compound; case; functional; remark; d(Co–H) [angstrom]; smallest bonded Co–Co distance [angstrom]; largest bonded Co–Co distance [angstrom]; bond length between surface Co and adsorbate P [angstrom]
pristine Co(0001); "surface Co atom (bonded to H and 9 Co, and to P of the adsorbate; 0.1 Å above the adsorbate-free surface's top heavy atom; one of 2 alike) beside reacted PH3 (split into PH2 (on Co) and H (on Co)), surface coverage 1.19 nm⁻²"; r2SCAN+rVV10; other products may be lower; 1.65; 2.42; 2.59; 2.18